Computed values

| crystal | symmetry | method | remark | highest-frequency Γ mode without LO–TO splitting [cm⁻¹] |
|---|---|---|---|---|
| SrCa2P2 | P-3m1 | r²SCAN+rVV10 | without LO-TO splitting | 270 |
| Ti3WN4 | Pm-3m, no. 221 | DFT (r2SCAN) | has imaginary modes; without LO-TO splitting | 533 |
| Mg5MnSe6 | C2/m | DFT (r2SCAN) | without LO-TO splitting | 314 |
| LiC5H3O4N2·H2O | P1 | r²SCAN+rVV10 | without LO-TO splitting | 3557 |
| TaSe4 | P4/mcc | DFT (r2SCAN) | has imaginary modes; without LO-TO splitting | 223 |
| PrZn3P3 | P63/mmc, no. 194 | DFT (r2SCAN) | has imaginary modes; without LO-TO splitting | 349 |
| Pt5TlSi | P4/mmm, no. 123 | DFT (r2SCAN) | without LO-TO splitting | 368 |
| Sm3(BO3)S3 | P-1, no. 2 | DFT (r2SCAN) | without LO-TO splitting | 1299 |